DFT results

1. amorphous In-Ga-Zn oxide (In:Ga:Zn = 1:1:4), In atom (neighbours O at 2.08, 2.13, 2.15, 2.17 and 2.32 Å; nearest metal Ga at 3.02 Å; 3.09 Å from the defect) at an O vacancy (charge +1; the missing O was bonded to 2 In and 2 Zn; nearest metals In at 1.7 Å, Zn at 2.0 Å, Zn at 2.3 Å, Ga at 3.0 Å and In at 3.1 Å): HSE06 on r²SCAN geometries (remark: not checked against measurements; a learned potential made the glass; this method's Ga and In couplings were 30 to 70% too small in two measured radicals; the isotropic part lacks core polarization; this form is never the stable one in HSE06) ¹¹⁵In isotropic hyperfine coupling constant 44.1 MHz, weakest principal hyperfine coupling to the indium-115 nucleus 43.4 MHz, second-strongest principal hyperfine coupling to the indium-115 nucleus 44.4 MHz, principal hyperfine parameter Aii of ¹¹⁵In (largest in magnitude) 44.5 MHz
2. InGaZnO₄ (amorphous, low density, 5.53 g/cm³), In atom (neighbours O at 2.06, 2.07, 2.07 and 2.08 Å; nearest metal In at 3.26 Å; 2.54 Å from the defect) at an O vacancy (charge +1; the missing O was bonded to 4 In; nearest metals In at 2.2 Å, In at 2.3 Å, In at 2.5 Å, In at 2.5 Å and Ga at 3.5 Å): LAK on r²SCAN geometries (remark: not checked against measurements; a learned potential made the glass; the isotropic part lacks core polarization; this form is never the stable one in HSE06) ¹¹⁵In isotropic hyperfine coupling constant 44.7 MHz, weakest principal hyperfine coupling to the indium-115 nucleus 43.2 MHz, second-strongest principal hyperfine coupling to the indium-115 nucleus 44.6 MHz, principal hyperfine parameter Aii of ¹¹⁵In (largest in magnitude) 46.3 MHz
3. amorphous InGaZnO_x (In/Ga/Zn molar ratio 3/1/2), In atom (neighbours O at 2.10, 2.16, 2.18, 2.19 and 2.20 Å; nearest metal Ga at 2.97 Å; 2.5 Å from the defect) at an O vacancy (charge +1; the missing O was bonded to 1 In, 1 Ga and 2 Zn; nearest metals Zn at 2.1 Å, Zn at 2.1 Å, In at 2.5 Å, Ga at 2.9 Å and Ga at 3.2 Å): LAK on r²SCAN geometries (remark: not checked against measurements; a learned potential made the glass; it may ionize in a larger cell; the isotropic part lacks core polarization; this form is never the stable one in HSE06) ¹¹⁵In isotropic hyperfine coupling constant 173 MHz, weakest principal hyperfine coupling to the indium-115 nucleus 167 MHz, second-strongest principal hyperfine coupling to the indium-115 nucleus 168 MHz, principal hyperfine parameter Aii of ¹¹⁵In (largest in magnitude) 183 MHz
4. indium zinc oxide (amorphous, 1 In per 2 Zn), In atom (neighbours O at 2.06, 2.08, 2.14, 2.19 and 2.20 Å; nearest metal In at 3.19 Å; 2.48 Å from the defect) at interstitial H (charge 0; as H on metal; nearest metals Zn at 1.7 Å, In at 2.1 Å, In at 2.5 Å, Zn at 2.9 Å and Zn at 3.0 Å): DFT (r2SCAN) (remark: a learned potential made the glass; the structure isn't a minimum in HSE06; this method's Ga and In couplings were 30 to 70% too small in two measured radicals; the isotropic part lacks core polarization; this form is never the stable one in HSE06) ¹¹⁵In isotropic hyperfine coupling constant -63.9 MHz, weakest principal hyperfine coupling to the indium-115 nucleus -61.7 MHz, second-strongest principal hyperfine coupling to the indium-115 nucleus -64.1 MHz, principal hyperfine parameter Aii of ¹¹⁵In (largest in magnitude) -66.0 MHz
5. amorphous InGaZnO_x (In/Ga/Zn molar ratio 1/4/1), In atom (neighbours O at 2.04, 2.11, 2.15, 2.18 and 2.22 Å; nearest metal Ga at 2.94 Å; 4.61 Å from the defect) at an O vacancy (charge +1; the missing O was bonded to 1 In and 2 Ga; nearest metals Ga at 1.7 Å, In at 2.2 Å, Ga at 2.7 Å, In at 3.4 Å and Ga at 3.4 Å): DFT (r2SCAN) (remark: not checked against measurements; a learned potential made the glass; this method's Ga and In couplings were 30 to 70% too small in two measured radicals; the isotropic part lacks core polarization; this form is never the stable one in HSE06) ¹¹⁵In isotropic hyperfine coupling constant 236 MHz, weakest principal hyperfine coupling to the indium-115 nucleus 229 MHz, second-strongest principal hyperfine coupling to the indium-115 nucleus 231 MHz, principal hyperfine parameter Aii of ¹¹⁵In (largest in magnitude) 248 MHz
6. indium gallium oxide (amorphous, 1 In per 2 Ga), In atom (neighbours O at 2.05, 2.05, 2.07 and 2.16 Å; nearest metal Ga at 3.15 Å; 2.72 Å from the defect) at an O vacancy (charge +1; the missing O was bonded to 2 In and 1 Ga; nearest metals Ga at 1.9 Å, In at 2.7 Å, Ga at 3.0 Å, Ga at 3.2 Å and In at 3.2 Å): DFT (r2SCAN) (remark: not checked against measurements; a learned potential made the glass; it may ionize in a larger cell; this method's Ga and In couplings were 30 to 70% too small in two measured radicals; the isotropic part lacks core polarization; this form is never the stable one in HSE06) ¹¹⁵In isotropic hyperfine coupling constant 60.3 MHz, weakest principal hyperfine coupling to the indium-115 nucleus 59.4 MHz, second-strongest principal hyperfine coupling to the indium-115 nucleus 59.5 MHz, principal hyperfine parameter Aii of ¹¹⁵In (largest in magnitude) 61.9 MHz
7. amorphous InGaZnO_x (In/Ga/Zn molar ratio 4/1/1), In atom (neighbours O at 2.10, 2.11, 2.11, 2.20 and 2.35 Å; nearest metal In at 3.08 Å; 2.36 Å from the defect) at an O vacancy (charge +1; the missing O was bonded to 1 In, 1 Ga and 2 Zn; nearest metals Ga at 1.7 Å, Zn at 2.3 Å, In at 2.4 Å, Zn at 2.5 Å and Zn at 3.3 Å): DFT (r2SCAN) (remark: not checked against measurements; a learned potential made the glass; it may ionize in a larger cell; this method's Ga and In couplings were 30 to 70% too small in two measured radicals; the isotropic part lacks core polarization; this form is never the stable one in HSE06) ¹¹⁵In isotropic hyperfine coupling constant 418 MHz, weakest principal hyperfine coupling to the indium-115 nucleus 394 MHz, second-strongest principal hyperfine coupling to the indium-115 nucleus 395 MHz, principal hyperfine parameter Aii of ¹¹⁵In (largest in magnitude) 464 MHz
8. amorphous In-Zn oxide (In:Zn = 2:1), In atom (neighbours O at 2.12, 2.14, 2.15, 2.32, 2.40 and 2.45 Å; nearest metal Zn at 2.94 Å; 4.39 Å from the defect) at an O vacancy (charge +1; the missing O was bonded to 3 In; nearest metals In at 2.0 Å, In at 2.1 Å, In at 2.9 Å, In at 3.2 Å and In at 3.7 Å): HSE06 on r²SCAN geometries (remark: not checked against measurements; a learned potential made the glass; it may ionize in a larger cell; this method's Ga and In couplings were 30 to 70% too small in two measured radicals; the isotropic part lacks core polarization; this form is never the stable one in HSE06) ¹¹⁵In isotropic hyperfine coupling constant 136 MHz, weakest principal hyperfine coupling to the indium-115 nucleus 134 MHz, second-strongest principal hyperfine coupling to the indium-115 nucleus 135 MHz, principal hyperfine parameter Aii of ¹¹⁵In (largest in magnitude) 138 MHz
9. amorphous InGaZnO_x (In/Ga/Zn molar ratio 2/1/1), In atom (neighbours O at 2.07, 2.15, 2.18, 2.19 and 2.27 Å; nearest metal In at 3.15 Å; 2.11 Å from the defect) at an O vacancy (charge +1; the missing O was bonded to 2 In and 1 Ga; nearest metals In at 2.0 Å, In at 2.1 Å, Ga at 2.8 Å, Zn at 3.7 Å and Ga at 3.8 Å): LAK on r²SCAN geometries (remark: not checked against measurements; a learned potential made the glass; the isotropic part lacks core polarization; this form is never the stable one in HSE06) ¹¹⁵In isotropic hyperfine coupling constant 443 MHz, weakest principal hyperfine coupling to the indium-115 nucleus 418 MHz, second-strongest principal hyperfine coupling to the indium-115 nucleus 418 MHz, principal hyperfine parameter Aii of ¹¹⁵In (largest in magnitude) 493 MHz
10. indium zinc oxide (amorphous, 5 In per 1 Zn), metal with the most spin at an O vacancy (charge +1): DFT (r2SCAN) (remark: not checked against measurements; a learned potential made the glass; this method's Ga and In couplings were 30 to 70% too small in two measured radicals; the isotropic part lacks core polarization; such forms are almost never the stable ones; most sites may ionize in a larger cell) isotropic ¹¹⁵In hyperfine coupling (mean over 10 sites where that is In) 2806 MHz, minimum ¹¹⁵In a_iso across the 10 sites where that metal is indium 1308 MHz, ¹¹⁵In isotropic hyperfine parameter a_iso (upper end of the range over 10 sites where that metal is In) 4020 MHz, scatter (1σ) of the isotropic ¹¹⁵In hyperfine coupling (over 10 sites where that is In) 901 MHz
11. amorphous InGaZnO_x (In/Ga/Zn molar ratio 2/1/3), In atom (neighbours O at 2.07, 2.16, 2.26, 2.29 and 2.60 Å; nearest metal Zn at 2.97 Å; 1.76 Å from the defect) with the most spin in its sphere at an O vacancy (charge +1; the missing O was bonded to 2 In and 2 Zn; nearest metals In at 1.8 Å, Zn at 1.8 Å, Zn at 2.4 Å, In at 2.4 Å and Zn at 3.7 Å): DFT (r2SCAN) (remark: not checked against measurements; a learned potential made the glass; it may ionize in a larger cell; this method's Ga and In couplings were 30 to 70% too small in two measured radicals; the isotropic part lacks core polarization; this form is never the stable one in HSE06) ¹¹⁵In isotropic hyperfine coupling constant 3213 MHz, weakest principal hyperfine coupling to the indium-115 nucleus 3134 MHz, second-strongest principal hyperfine coupling to the indium-115 nucleus 3136 MHz, principal hyperfine parameter Aii of ¹¹⁵In (largest in magnitude) 3370 MHz
12. amorphous InGaZnO_x (In/Ga/Zn molar ratio 1/3/2), In atom (neighbours O at 2.18, 2.19, 2.20, 2.21, 2.24 and 2.31 Å; nearest metal In at 3.27 Å; 4.57 Å from the defect) at an O vacancy holding two H (charge +1; as one H on metal and a hydroxyl; the missing O was bonded to 2 Ga and 2 Zn; nearest metals Zn at 1.7 Å, Ga at 1.9 Å, Ga at 2.3 Å, Zn at 2.5 Å and Ga at 3.4 Å): DFT (r2SCAN) (remark: not checked against measurements; a learned potential made the glass; it may ionize in a larger cell; this method's Ga and In couplings were 30 to 70% too small in two measured radicals; the isotropic part lacks core polarization; this form is never the stable one in HSE06) ¹¹⁵In isotropic hyperfine coupling constant 310 MHz, weakest principal hyperfine coupling to the indium-115 nucleus 307 MHz, second-strongest principal hyperfine coupling to the indium-115 nucleus 307 MHz, principal hyperfine parameter Aii of ¹¹⁵In (largest in magnitude) 317 MHz
13. indium zinc oxide (amorphous, 1 In per 3 Zn), In atom (neighbours O at 2.07, 2.08, 2.15, 2.17 and 2.31 Å; nearest metal Zn at 2.92 Å; 3.84 Å from the defect) at an O vacancy (charge +1; the missing O was bonded to 2 In and 2 Zn; nearest metals In at 1.8 Å, In at 2.3 Å, Zn at 2.5 Å, Zn at 2.9 Å and Zn at 2.9 Å): DFT (r2SCAN) (remark: not checked against measurements; a learned potential made the glass; it may ionize in a larger cell; this method's Ga and In couplings were 30 to 70% too small in two measured radicals; the isotropic part lacks core polarization; this form is never the stable one in HSE06) ¹¹⁵In isotropic hyperfine coupling constant 109 MHz, weakest principal hyperfine coupling to the indium-115 nucleus 108 MHz, second-strongest principal hyperfine coupling to the indium-115 nucleus 108 MHz, principal hyperfine parameter Aii of ¹¹⁵In (largest in magnitude) 110 MHz
14. amorphous InGaZnO_x (In/Ga/Zn molar ratio 2/1/2), In atom (neighbours O at 2.08, 2.09, 2.12, 2.24 and 2.29 Å; nearest metal Zn at 3.15 Å; 4.44 Å from the defect) at an O vacancy (charge +1; the missing O was bonded to 3 In and 1 Ga; nearest metals Ga at 1.8 Å, In at 2.4 Å, In at 2.4 Å, In at 2.5 Å and Ga at 3.6 Å): LAK on r²SCAN geometries (remark: not checked against measurements; a learned potential made the glass; the isotropic part lacks core polarization; this form is never the stable one in HSE06) ¹¹⁵In isotropic hyperfine coupling constant 61.0 MHz, weakest principal hyperfine coupling to the indium-115 nucleus 60.0 MHz, second-strongest principal hyperfine coupling to the indium-115 nucleus 60.7 MHz, principal hyperfine parameter Aii of ¹¹⁵In (largest in magnitude) 62.3 MHz
15. amorphous In-Ga-Zn oxide (In:Ga:Zn = 1:1:2), In atom (neighbours O at 2.13, 2.16, 2.18, 2.18 and 2.23 Å; nearest metal Zn at 2.92 Å; 2.5 Å from the defect) at an O vacancy (charge +1; the missing O was bonded to 2 In and 2 Zn; nearest metals In at 2.0 Å, Zn at 2.0 Å, In at 2.5 Å, Zn at 2.6 Å and Zn at 3.5 Å): DFT (r2SCAN) (remark: not checked against measurements; a learned potential made the glass; this method's Ga and In couplings were 30 to 70% too small in two measured radicals; the isotropic part lacks core polarization; this form is never the stable one in HSE06) ¹¹⁵In isotropic hyperfine coupling constant -26.6 MHz, weakest principal hyperfine coupling to the indium-115 nucleus -25.0 MHz, second-strongest principal hyperfine coupling to the indium-115 nucleus -27.1 MHz, principal hyperfine parameter Aii of ¹¹⁵In (largest in magnitude) -27.7 MHz
16. amorphous InGaZnO_x (In/Ga/Zn molar ratio 3/2/1), In atom (neighbours O at 2.04, 2.06, 2.11, 2.22 and 2.36 Å; nearest metal Ga at 3.17 Å; 2.56 Å from the defect) at an O vacancy (charge +1; the missing O was bonded to 1 In, 1 Ga and 1 Zn; nearest metals Ga at 1.9 Å, Zn at 2.5 Å, In at 2.6 Å, In at 3.1 Å and Ga at 3.4 Å): HSE06 on r²SCAN geometries (remark: not checked against measurements; a learned potential made the glass; it may ionize in a larger cell; this method's Ga and In couplings were 30 to 70% too small in two measured radicals; the isotropic part lacks core polarization; this form is never the stable one in HSE06) ¹¹⁵In isotropic hyperfine coupling constant 111 MHz, weakest principal hyperfine coupling to the indium-115 nucleus 109 MHz, second-strongest principal hyperfine coupling to the indium-115 nucleus 109 MHz, principal hyperfine parameter Aii of ¹¹⁵In (largest in magnitude) 116 MHz
17. amorphous In-Ga-Zn oxide (In:Ga:Zn = 5:1:6), In atom (neighbours O at 2.07, 2.15, 2.19, 2.19, 2.20 and 2.48 Å; nearest metal Zn at 2.91 Å; 5.59 Å from the defect) at an O vacancy holding one H (charge 0; as H on metal; the missing O was bonded to 2 In and 2 Zn; nearest metals In at 2.0 Å, Zn at 2.0 Å, In at 2.2 Å, Zn at 2.7 Å and Ga at 3.6 Å): LAK on r²SCAN geometries (remark: not checked against measurements; a learned potential made the glass; the isotropic part lacks core polarization; this form is never the stable one in HSE06) ¹¹⁵In isotropic hyperfine coupling constant 41.3 MHz, weakest principal hyperfine coupling to the indium-115 nucleus 38.0 MHz, second-strongest principal hyperfine coupling to the indium-115 nucleus 38.3 MHz, principal hyperfine parameter Aii of ¹¹⁵In (largest in magnitude) 47.7 MHz
18. indium zinc oxide (amorphous, 1 In per 1 Zn), In atom (neighbours O at 2.15, 2.16, 2.20, 2.25, 2.25 and 2.27 Å; nearest metal Zn at 3.02 Å; 3.97 Å from the defect) at interstitial H (charge 0; as H on metal; nearest metals Zn at 1.6 Å, Zn at 1.9 Å, In at 2.4 Å, Zn at 3.1 Å and Zn at 3.2 Å): DFT (r2SCAN) (remark: a learned potential made the glass; the structure isn't a minimum in HSE06; this method's Ga and In couplings were 30 to 70% too small in two measured radicals; the isotropic part lacks core polarization; this form is never the stable one in HSE06) ¹¹⁵In isotropic hyperfine coupling constant -41.4 MHz, weakest principal hyperfine coupling to the indium-115 nucleus -40.3 MHz, second-strongest principal hyperfine coupling to the indium-115 nucleus -41.6 MHz, principal hyperfine parameter Aii of ¹¹⁵In (largest in magnitude) -42.4 MHz
19. amorphous InGaZnO_x (In/Ga/Zn molar ratio 1/2/1), In atom (neighbours O at 2.11, 2.13, 2.17, 2.17, 2.23 and 2.36 Å; nearest metal Zn at 2.92 Å; 5.3 Å from the defect) at an O vacancy (charge +1; the missing O was bonded to 2 In and 1 Ga; nearest metals Ga at 1.9 Å, In at 2.2 Å, In at 2.3 Å, Zn at 2.9 Å and In at 3.7 Å): LAK on r²SCAN geometries (remark: not checked against measurements; a learned potential made the glass; the isotropic part lacks core polarization; this form is never the stable one in HSE06) ¹¹⁵In isotropic hyperfine coupling constant 51.9 MHz, weakest principal hyperfine coupling to the indium-115 nucleus 49.2 MHz, second-strongest principal hyperfine coupling to the indium-115 nucleus 49.6 MHz, principal hyperfine parameter Aii of ¹¹⁵In (largest in magnitude) 56.9 MHz
20. amorphous InGaZnO_x (In/Ga/Zn molar ratio 10/1/1), In atom (neighbours O at 2.00, 2.10, 2.20, 2.22 and 2.30 Å; nearest metal In at 3.18 Å; 2.34 Å from the defect) at an O vacancy (charge +1; the missing O was bonded to 3 In and 1 Ga; nearest metals Ga at 1.9 Å, In at 2.3 Å, In at 2.5 Å, In at 2.8 Å and In at 3.5 Å): LAK on r²SCAN geometries (remark: not checked against measurements; a learned potential made the glass; the isotropic part lacks core polarization; this form is never the stable one in HSE06) ¹¹⁵In isotropic hyperfine coupling constant 91.0 MHz, weakest principal hyperfine coupling to the indium-115 nucleus 68.0 MHz, second-strongest principal hyperfine coupling to the indium-115 nucleus 72.0 MHz, principal hyperfine parameter Aii of ¹¹⁵In (largest in magnitude) 134 MHz
21. indium gallium oxide (amorphous, 1 In per 5 Ga), In atom (neighbours O at 2.09, 2.12, 2.18, 2.23 and 2.28 Å; nearest metal Ga at 3.13 Å; 6.49 Å from the defect) at an O vacancy holding one H (charge 0; as H on metal; the missing O was bonded to 3 Ga; nearest metals Ga at 1.7 Å, Ga at 1.8 Å, Ga at 2.2 Å, Ga at 3.4 Å and Ga at 3.5 Å): HSE06 on r²SCAN geometries (remark: not checked against measurements; a learned potential made the glass; it may ionize in a larger cell; this method's Ga and In couplings were 30 to 70% too small in two measured radicals; the isotropic part lacks core polarization; this form is never the stable one in HSE06) ¹¹⁵In isotropic hyperfine coupling constant 159 MHz, weakest principal hyperfine coupling to the indium-115 nucleus 158 MHz, second-strongest principal hyperfine coupling to the indium-115 nucleus 158 MHz, principal hyperfine parameter Aii of ¹¹⁵In (largest in magnitude) 161 MHz
22. amorphous In-Ga oxide (In:Ga = 3:1), In atom (neighbours O at 2.03, 2.09, 2.13 and 2.24 Å; nearest metal In at 2.90 Å; 2.02 Å from the defect) at an O vacancy holding one H (charge 0; as H on metal; the missing O was bonded to 2 In and 1 Ga; nearest metals In at 2.0 Å, In at 2.1 Å, In at 3.4 Å, In at 3.5 Å and In at 3.7 Å): DFT (r2SCAN) (remark: not checked against measurements; a learned potential made the glass; this method's Ga and In couplings were 30 to 70% too small in two measured radicals; the isotropic part lacks core polarization; this form is never the stable one in HSE06) ¹¹⁵In isotropic hyperfine coupling constant 1443 MHz, weakest principal hyperfine coupling to the indium-115 nucleus 1376 MHz, second-strongest principal hyperfine coupling to the indium-115 nucleus 1384 MHz, principal hyperfine parameter Aii of ¹¹⁵In (largest in magnitude) 1569 MHz
23. indium gallium oxide (amorphous, 2 In per 1 Ga), In atom (neighbours O at 2.06, 2.12, 2.16, 2.19 and 2.20 Å; nearest metal Ga at 2.90 Å; 4.35 Å from the defect) at an O vacancy (charge +1; the missing O was bonded to 2 In and 1 Ga; nearest metals Ga at 1.8 Å, In at 2.2 Å, In at 2.6 Å, In at 3.2 Å and In at 3.4 Å): LAK on r²SCAN geometries (remark: not checked against measurements; a learned potential made the glass; it may ionize in a larger cell; the isotropic part lacks core polarization; this form is never the stable one in HSE06) ¹¹⁵In isotropic hyperfine coupling constant 119 MHz, weakest principal hyperfine coupling to the indium-115 nucleus 116 MHz, second-strongest principal hyperfine coupling to the indium-115 nucleus 116 MHz, principal hyperfine parameter Aii of ¹¹⁵In (largest in magnitude) 124 MHz